DFT results

polar orthorhombic (Pca21) ZrO2 with Gd on 6.25% of the cation sites and compensating vacancies on 1.56% of the O sites, clamped to the polar phase's (001) plane at 0% biaxial strain, in its own lowest orientation, one quasi-random Zr30Gd2O63 cell by r2SCAN+rVV10 (remark: not checked against measurements) -> smallest of the three pseudocubic lattice parameters 5.088 Å, second-longest pseudocubic lattice parameter 5.126 Å, pseudocubic long-axis length 5.277 Å
ZB GaAs, tungsten at the gallium position, q = +1, S = 2/2, without phonon–carrier scattering, n_def = 1×10²⁰ cm⁻³ by PBEsol (partly with r2SCAN force constants) + T-matrix and Boltzmann transport (remark: the same calculation in r2SCAN missed its lab check on dopants that give free carriers; leaves out scattering by the defect's spin or reorientation) -> mean rate of pure mass-difference scattering of phonons by defects at 0.5 THz 0.041 ns⁻¹, mean rate of pure mass-difference scattering of phonons by defects at 1 THz 1.2 ns⁻¹, mean rate of pure mass-difference scattering of phonons by defects at 1.5 THz 37 ns⁻¹, mean rate of pure mass-difference scattering of phonons by defects at 2 THz 39 ns⁻¹, mean rate of pure mass-difference scattering of phonons by defects at 3 THz 21 ns⁻¹, mean rate of pure mass-difference scattering of phonons by defects at 4 THz 12 ns⁻¹
isolated Cu adatom on a 1T-PtSe2 monolayer by HSE06+D3(BJ)//r2SCAN+rVV10 (remark: the same calculation in r2SCAN+rVV10 missed its lab check on metal adatoms; may depend on the cell and k-mesh) -> energy change on adsorbing an isolated atom on the surface (negative if bound) -1.757 eV
amorphous InGaZnO4, O atom (bonded to 1 In, 2 Ga and 1 Zn; 3.65 Å from the defect) at interstitial H (charge +1; as a hydroxyl; nearest metals In at 2.4 Å, In at 2.6 Å, Ga at 2.9 Å, In at 3.0 Å and Ga at 3.1 Å) by DFT (r2SCAN) (remark: not checked against measurements; a learned potential made the glass; without the cell's charged background, about 0.2 eV higher per unit of positive charge; with the core hole its sign may differ) -> initial-state O 1s core-level binding energy shift relative to the O average in the defect-free film 0.41 eV, initial-state O 1s core-level binding energy shift relative to the same atom in the defect-free structure 0.13 eV
gas-phase dissociative ionization e⁻ + WEtF5 → WF5⁺ + C2H5 + 2 e⁻ by ωB97M-V//ωB97X-D3(BJ) (remark: not checked against measurements) -> thermodynamic threshold energy at 0 K 11.03 eV
a-SiN:H with 20 at.% H (Si44N62H26 model), reaction Si-H + H2 → Si-H + H2 of one molecule with one Si-H bond, at one 1.47 Å Si–H bond selected for a low product energy, attacked Si coordinated by 1 H and 3 N, leaving H by 1 Si by rev-vdW-DF2 on r2SCAN+rVV10 geometries (remark: the same calculation in r2SCAN+rVV10 missed its lab check on reaction energies; the glass is a bond-switching model; an exchange, so it measures only a rearrangement of the glass) -> energy of reaction (referenced to the free gas and pristine glass, with the byproduct desorbed to the gas phase, negative when favorable) 0.00 eV
isolated neutral S–Pd diatomic system, lowest electronic state found, interaction energy divided by the bare nuclear Coulomb repulsion by scalar-relativistic r2SCAN (remark: not checked against measurements) -> screening function at an interatomic distance of 1.2 Å 0.00417, screening function at an interatomic distance of 1.3 Å 0.00266, screening function at an interatomic distance of 1.4 Å 0.00159, screening function at an interatomic distance of 1.5 Å 0.000829, screening function at an interatomic distance of 1.6 Å 0.000284, screening function at an interatomic distance of 1.8 Å -0.000353
bare Ru(0001) surface, reaction Ru(tmm)(CO)3 → C7H5O3Ru* + H* (by C-H scission; Ru(tmm)(CO)3 = tricarbonyl(trimethylenemethane)ruthenium) at a full inhibitor layer of pentanenitrile (bound by BuCN → C5H8N* + ½ H2; 2.5 per nm²), less one molecule per cell,, in-plane cell area 1.57 nm², pressure of the gas 10 Pa by transition-state theory on rev-vdW-DF2//r2SCAN+rVV10 (remark: not checked against measurements; with estimated vibrations) -> Arrhenius activation energy referenced to the adsorbed state at 250 °C 0.45 eV, log10(k/s⁻¹) from the adsorbed state at 250 °C 8.8, log10 of the backward rate constant (s⁻¹) at 250 °C 8.8, log10 of the reaction probability per impingement at T = 250 °C 0.0
Sn-O bond breaking by aqueous H2O2 in the Sn(OH)3-OSi(OH)3 cluster model of Sn silicate without splitting the etchant's O-O bond, 1 M etchant, 3 more waters treated explicitly, bond from the metal to the incoming group forms first by LC-ωPBE-D3(BJ)/SMD//B3LYP-D4 (remark: this method missed its lab check; includes the metal's uptake of water; the metal may hold too few waters; forms with a further bridge, which can be much lower, were left out) -> ΔG(separated reactants → product complex) at 25 °C -0.9 kJ/mol
bare (0001) surface of α-Al2O3 by HSE06 ΔSCF on r2SCAN+rVV10 geometries -> oxygen 1s ionisation energy (interior line, approx. 3 Å below the surface, relative to vacuum, calibrated against a single measured line) 535.24 eV
bare Co(0001), Cl atom (bonded to Hf, and to 2 Co of the surface; one of 2 alike) of intact adsorbed HfCl4, coverage 1.19 per nm² by r2SCAN on r2SCAN+rVV10 geometries -> net Bader charge of the chlorine atom in the ground state -0.63 e, Cl Bader charge (core-hole state, incl. hole charge) -0.05 e, adsorbate Bader electron gain in the core-hole state (overstates charge transfer) 0.58, range of initial-state Cl 2p3/2 core-level shifts among like atoms (max − min) 0.14 eV
Al(Me-amd)I2 on IrAl(110), mixed Al/Ir termination, Me-amd: N,N'-dimethylacetamidinate by r2SCAN+rVV10//rev-vdW-DF2 (remark: the same calculation in rev-vdW-DF2 missed its lab check; an adsorbate has partly split; some starts fell apart, so it may be short-lived) -> ΔE_ads (negative for stable adsorption) -2.92 eV, formation energy relative to Al(s), CH4(g), NH3(g), HI(g) and H2(g) -1.30 eV
bare InP (110) substrate, Cl atom (in Cl3Hf; bonded to Hf; Cl-Hf 2.34 Å; one of 2 alike) of the adsorbed product of the step HfCl4 → HfCl3* + Cl*, adsorbate coverage of 0.68 per nm² by r2SCAN ΔSCF on r2SCAN+rVV10 geometries (remark: its lab check passed, but had no case like this; the product may have lower forms) -> Cl 2p3/2 XPS peak position on a binding-energy scale zeroed at the adsorbate-free surface's vacuum level and calibrated with one measured line 204.85 eV
H2Se adsorbed on α-quartz SiO2(0001) with 9.7 geminal silanols per nm², coverage 0.70 per nm², intact by rev-vdW-DF2//r2SCAN+rVV10 (remark: the same calculation in r2SCAN+rVV10 missed its lab check) -> binding energy to the surface (negative if bound) -0.21 eV
Co(Me-amd)2 adsorbed on Co/Si-terminated CoSi(100), Me-amd: N,N'-dimethylacetamidinate by RPBE//rev-vdW-DF2 (remark: the same calculation in rev-vdW-DF2 missed its lab check on binding energies) -> free energy of adsorption with harmonic vibrational contributions at 200 °C and 10 Pa -0.45 eV, free energy of adsorption with harmonic vibrational contributions at 300 °C and 10 Pa -0.06 eV, free energy of adsorption with harmonic vibrational contributions at 400 °C and 10 Pa 0.33 eV
Si-terminated bare CoSi2(111) surface (outermost trilayer Si-Co-Si), Al atom (in CH3AlCl; bonded to C and Cl, and to Co and 2 Si of the surface) of reacted AlMe2Cl (split into CH3AlCl (on Co and Si) and CH3 (on Si)), adsorbate coverage of 0.91 per nm² by r2SCAN ΔSCF on r2SCAN+rVV10 geometries (remark: its lab check passed, but had no case like this; its calibration, in a metal, may not carry over; other products may be lower) -> Al 2p3/2 binding energy (referenced to the Fermi level, calibrated to one measured line) 73.16 eV